CoSi/InAlAs₂(110) by DFT (r2SCAN) => areal energy density of the interface 1.65 J/m2
trigonal Hf₂N₂S(0001)/cubic MgS(100), fit 2 by r2SCAN+rVV10 with HSE06 band edges => hole barrier from Hf₂N₂S into MgS 0.498 eV, electron barrier from MgS into Hf₂N₂S -1.59 eV
δ-NbN(100)/tetragonal Pr₂O₂Te(101) interface by r2SCAN+rVV10 => smallest cross-interface atomic separation 2.16 Å, dipole potential step across the interface 1.26 eV
tetragonal SrGa₄(101)/rhombohedral MoS₂(0001) interface by r2SCAN+rVV10 (remark: this method failed a lab check: work of separation) => ideal work of separation 0.870 J/m2
Pb₂TeSe (R-3m, rhombohedral) by an estimate of the branch point (r2SCAN+rVV10) => branch-point energy relative to the valence band maximum 0.21 eV
β-K₂SO₄(001)/hexagonal CdSe(10-10) by r2SCAN+rVV10 with HSE06 band edges => hole barrier from K₂SO₄ into CdSe -2.05 eV, electron barrier from CdSe into K₂SO₄ 4.08 eV
fcc Au(110)/bcc Nb(110) interface by r2SCAN+rVV10 => ideal work of separation 4.02 J/m2, smallest cross-interface atomic separation 2.74 Å, V_CPD 0.325 eV
C15 LuIr₂(100)/bcc Ta(100) interface by r2SCAN+rVV10 => ideal work of separation 5.54 J/m2, smallest cross-interface atomic separation 2.56 Å, V_CPD 0.997 eV
tetragonal Nb₅Se₄(110)/tetragonal Li₂CN₂(100) interface by r2SCAN+rVV10 => smallest cross-interface atomic separation 2.37 Å, dipole potential step across the interface 0.988 eV
tetragonal CsAuCl₃(112)/rhombohedral Sb₂Te₂Se(0001) by r2SCAN+rVV10 with HSE06 band edges => hole barrier from CsAuCl₃ into Sb₂Te₂Se -0.921 eV, electron barrier from Sb₂Te₂Se into CsAuCl₃ -0.288 eV
fcc Pt(110)/monoclinic Ta₂Se₃(10-1) interface by r2SCAN+rVV10 => ideal work of separation 1.77 J/m2, smallest cross-interface atomic separation 2.39 Å, V_CPD 0.846 eV
sulvanite-type Cu₃TaTe₄(110)/hexagonal MoSe₂(0001) interface by r2SCAN+rVV10 => ideal work of separation 0.288 J/m2, smallest cross-interface atomic separation 2.41 Å, dipole potential step across the interface 0.260 eV
ScAu₂Al (Fm-3m, cubic) by DFT (r2SCAN) => cell volume per atom 17.6 Å^3/atom
orthorhombic FeAl₃Si₂(001)/cubic TiC(100) interface by r2SCAN+rVV10 => ideal work of separation 3.05 J/m2, smallest cross-interface atomic separation 1.90 Å, V_CPD 0.0708 eV
In₀.₂₅Al₀.₁₈₇₅Ga₀.₅₆₂₅As/In₀.₀₆₂₅Al₀.₁₂₅Ga₀.₈₁₂₅As₀.₇₅Sb₀.₂₅ heterojunction on GaAs(001) by HSE06 + SOC => electron barrier from In₀.₂₅Al₀.₁₈₇₅Ga₀.₅₆₂₅As into In₀.₀₆₂₅Al₀.₁₂₅Ga₀.₈₁₂₅As₀.₇₅Sb₀.₂₅ 0.126 eV, hole barrier from In₀.₂₅Al₀.₁₈₇₅Ga₀.₅₆₂₅As into In₀.₀₆₂₅Al₀.₁₂₅Ga₀.₈₁₂₅As₀.₇₅Sb₀.₂₅ -0.354 eV, calculated band gap of In₀.₂₅Al₀.₁₈₇₅Ga₀.₅₆₂₅As 1.26 eV, calculated band gap of In₀.₀₆₂₅Al₀.₁₂₅Ga₀.₈₁₂₅As₀.₇₅Sb₀.₂₅ 1.04 eV
fcc Cu(110) contact to orthorhombic BaZnF₄(010) by r2SCAN+rVV10 with HSE06 band edges (remark: this method failed a lab check: a barrier's change between two metals on one substrate) => n-SBH 1.61 eV, p-SBH 5.56 eV